With r2SCAN+rVV10, we obtain for a surface O atom (bonded to Si, and to Al of the adsorbate; level with the adsorbate-free surface's top heavy atom; one of 2 alike) beside the adsorbed product of the step O-H* + O-AlMe2* → (O)2AlMe* + CH4 (earlier: AlMe3 monomer binds at O-H and loses Me as CH4) on non-crystalline SiO₂ carrying 4.1 OH per nm² of surface (areal coverage of 0.69 per square nanometer) (remark: one small patch, and a learned potential made the glass; the surface is metastable, as it has a lower form; the product may have lower forms) a length of the O–Si bond of 1.59 Å and an O–Al(ads) bond length of 1.69 Å.